First-principles data

Task: estimate the r2SCAN result for an O vacancy near the interface of SiO2 on the polar faces of 4H-SiC (model 3) (0.6 Å into the amorphous SiO2 from interface 2, the C face, (000-1), of 4H-SiC against SiO2, at a site bonded to 1 C + 1 Si) (remark: one site in one model; shallow levels aren't counted).
Answer: energetically favored charge state across the whole 4H-SiC bandgap 0.00 e